Simulation summary

compound, case, method, remark, quadrupole coupling C_Q of ¹¹⁵In [MHz]
amorphous InGaZnO₄ cooled from the melt at 270 K/ps, "In atom (bonded to 6 O; 3.64 Å from the defect) at interstitial H (charge -1; as H on metal; nearest metals In at 1.8 Å, In at 1.9 Å, In at 2.6 Å, Zn at 3.2 Å and In at 3.6 Å)", LAK on r²SCAN geometries, "such values missed their lab check, which had only other elements; a learned potential made the glass; usually not the lowest form at this charge", -117